Compound; Functional; Compression modulus [GPa]
tetragonal yttrium dicarbide; r²SCAN; 120